First-principles data

Task: estimate the PET-OMAD-S+D3(BJ) (machine-learned potential) result for monoclinic Zn2BeTeSe2 (space group No. 8).
Answer: formation energy -0.50 eV/atom

Q: What does HSEsol give for the (10-10) surface of Pb6Se5Te (space group P-3m1) (7.5 Å film)?
A: The computed Eg^dir is 1.474 eV.

Task: estimate the HISS+SOC result for a 2D sheet of orthorhombic SiTe (space group No. 36) (layer number N = 1).
Answer: electron affinity (EA) 3.65 eV

Q: What does DFT (LDA) give for a neutral P interstitial in Ca2GeP2 (space group Cmc21) (30-atom cell, from the pure elements) (remark: doubtful: it includes the strain energy of another functional's geometry)?
A: The E_form is 0.77 eV.

Q: What does DFT-r2SCAN give for tetragonal Cu2Au3 (space group No. 139)?
A: The volume per atom is 15.1 Å^3/atom.

Q: What does sX-LDA give for Bi substituting for Se (site 2 of 4) in Zn7S3Se4 (space group R3m) (1 in 12)?
A: The computed HOMO-LUMO energy gap ΔEHL is 0.000 eV.

Task: estimate the DFT-HSE06 result for the neutral v(Ba) defect (site 1 of 3) in monoclinic In2Au2Ba7 (space group No. 12) (33-atom simulation cell) (remark: doubtful: the average over energy may be far from the value at the Fermi level itself, and can even change the other way).
Answer: density of electronic states g(E) within roughly 0.4 eV on either side of the Fermi level 0.848 states/eV per atom

Q: What does mTASK give for a (10-10)-oriented surface of trigonal AlIn5As6 (space group No. 157) (6.4 Å slab)?
A: The electron affinity (EA) is 3.36 eV.